Calculated properties

When Sr4Pt4Si in P4_2/n is calculated with DFT-r2SCAN, the average QTAIM atomic volume of Sr is 20.5 Å^3, the average QTAIM atomic volume of Pt is 35.2 Å^3 and the average QTAIM atomic volume of Si is 11.3 Å^3.
When DyCuGe in P6_3mc is calculated with DFT-r2SCAN, the average QTAIM atomic volume of Dy is 16.5 Å^3, the average QTAIM atomic volume of Cu is 16.4 Å^3 and the average QTAIM atomic volume of Ge is 23.3 Å^3.
We ran DFT-r2SCAN on RbKPb2F6 in Amm2 and found that its average QTAIM atomic volume of Rb is 27.5 Å^3, its average QTAIM atomic volume of K is 21.1 Å^3, its average QTAIM atomic volume of Pb is 23.8 Å^3 and its average QTAIM atomic volume of F is 17.4 Å^3.
We ran DFT-r2SCAN on Sr2Ag4In3Sn in P-4m2 and found that its average QTAIM atomic volume of Sr is 21.3 Å^3, its average QTAIM atomic volume of Ag is 26.1 Å^3, its average QTAIM atomic volume of In is 26.4 Å^3 and its average QTAIM atomic volume of Sn is 29.2 Å^3.
We ran DFT-r2SCAN on La5Au2Sb in I4/mcm and found that its average QTAIM atomic volume of La is 27.1 Å^3, its average QTAIM atomic volume of Au is 34.4 Å^3 and its average QTAIM atomic volume of Sb is 43.2 Å^3.
We ran r²SCAN+rVV10 on La4SiAsSe2 in P2/m and found that its average QTAIM atomic volume of La is 23.5 Å^3, its average QTAIM atomic volume of Si is 35.8 Å^3, its average QTAIM atomic volume of As is 35.1 Å^3 and its average QTAIM atomic volume of Se is 34.5 Å^3.
We ran DFT-r2SCAN on Cu5AuZn4 in P4/mmm and found that its average QTAIM atomic volume of Cu is 12.3 Å^3, its average QTAIM atomic volume of Au is 18.3 Å^3 and its average QTAIM atomic volume of Zn is 12.2 Å^3.
When Y4PtPS2 in P2/m is calculated with DFT-r2SCAN, the average QTAIM atomic volume of Y is 15.1 Å^3, the average QTAIM atomic volume of Pt is 33.1 Å^3, the average QTAIM atomic volume of P is 30.4 Å^3 and the average QTAIM atomic volume of S is 28.2 Å^3.
When K3MnCl7 in P4/mbm is calculated with r²SCAN+U+rVV10, the average QTAIM atomic volume of K is 22.1 Å^3, the average QTAIM atomic volume of Mn is 8.2 Å^3 and the average QTAIM atomic volume of Cl is 31.0 Å^3.
When Sr5Ir6O18 in Im-3 is calculated with DFT-r2SCAN, the average QTAIM atomic volume of Sr is 19.3 Å^3, the average QTAIM atomic volume of Ir is 11.6 Å^3 and the average QTAIM atomic volume of O is 13.1 Å^3.
We ran r²SCAN+rVV10 on Na2In2Te3Se in C2 and found that its average QTAIM atomic volume of Na is 11.3 Å^3, its average QTAIM atomic volume of In is 23.4 Å^3, its average QTAIM atomic volume of Te is 55.1 Å^3 and its average QTAIM atomic volume of Se is 45.0 Å^3.
When K4La3PuTe8 in R-3m is calculated with r²SCAN+rVV10, the average QTAIM atomic volume of K is 22.6 Å^3, the average QTAIM atomic volume of La is 23.8 Å^3, the average QTAIM atomic volume of Pu is 23.9 Å^3 and the average QTAIM atomic volume of Te is 52.7 Å^3.
When Sr9In4 in I4/m is calculated with DFT-r2SCAN, the average QTAIM atomic volume of Sr is 26.8 Å^3 and the average QTAIM atomic volume of In is 68.2 Å^3.
When Sn3Bi in Fm-3m is calculated with r²SCAN+rVV10, the average QTAIM atomic volume of Sn is 27.1 Å^3 and the average QTAIM atomic volume of Bi is 29.4 Å^3.
When Sc4Mg3Ga in P4/mmm is calculated with DFT-r2SCAN, the average QTAIM atomic volume of Sc is 16.6 Å^3, the average QTAIM atomic volume of Mg is 25.9 Å^3 and the average QTAIM atomic volume of Ga is 31.8 Å^3.
When C12H14N4O6 in P-1 is calculated with r²SCAN+rVV10, the average QTAIM atomic volume of C is 7.7 Å^3, the average QTAIM atomic volume of H is 5.1 Å^3, the average QTAIM atomic volume of O is 17.2 Å^3 and the average QTAIM atomic volume of N is 11.6 Å^3.
When Pt2AsTe in R3m is calculated with r²SCAN+rVV10, the average QTAIM atomic volume of Pt is 19.5 Å^3, the average QTAIM atomic volume of As is 19.2 Å^3 and the average QTAIM atomic volume of Te is 25.5 Å^3.
We ran DFT-r2SCAN on Rh3CuZn2 in Cmmm and found that its average QTAIM atomic volume of Rh is 15.8 Å^3, its average QTAIM atomic volume of Cu is 10.5 Å^3 and its average QTAIM atomic volume of Zn is 10.4 Å^3.
When K2CuTaS4 in Fddd is calculated with r²SCAN+rVV10, the average QTAIM atomic volume of K is 22.0 Å^3, the average QTAIM atomic volume of Cu is 13.9 Å^3, the average QTAIM atomic volume of Ta is 14.1 Å^3 and the average QTAIM atomic volume of S is 33.3 Å^3.
We ran r²SCAN+U on schneiderhöhnite (Fe4As5O13) and found that its average QTAIM atomic volume of Fe is 8.4 Å^3, its average QTAIM atomic volume of As is 18.1 Å^3 and its average QTAIM atomic volume of O is 13.6 Å^3.
When tin selenohypodiphosphate in Pc is calculated with r²SCAN+rVV10, the average QTAIM atomic volume of Sn is 24.6 Å^3, the average QTAIM atomic volume of P is 14.7 Å^3 and the average QTAIM atomic volume of Se is 30.5 Å^3.
We ran DFT-r2SCAN on stillwellite-type strontium borophosphate and found that its average QTAIM atomic volume of Sr is 16.5 Å^3, its average QTAIM atomic volume of B is 1.2 Å^3, its average QTAIM atomic volume of P is 2.8 Å^3 and its average QTAIM atomic volume of O is 14.5 Å^3.
We ran DFT-r2SCAN on BaCrCoP2 in I-4m2 and found that its average QTAIM atomic volume of Ba is 25.6 Å^3, its average QTAIM atomic volume of Cr is 11.2 Å^3, its average QTAIM atomic volume of Co is 12.9 Å^3 and its average QTAIM atomic volume of P is 23.3 Å^3.
We ran DFT-r2SCAN on Y2PdPt in Pmc2_1 and found that its average QTAIM atomic volume of Y is 15.7 Å^3, its average QTAIM atomic volume of Pd is 27.2 Å^3 and its average QTAIM atomic volume of Pt is 30.0 Å^3.